Calculations on Al dissolved interstitially in a-SiCN:H with 21% H (charge +1, Fermi level at mid-gap, mean over cells' lowest sites) with PBEsol on r²SCAN geometries (remark: not checked against measurements; the glass is a bond-switching model; the guest binds to a flaw of the glass in some cells; the glass settled further in some cells) yield a solution energy with respect to elemental bulk Al of -1.50 eV and a solution energy referenced to the isolated Al atom of -5.31 eV.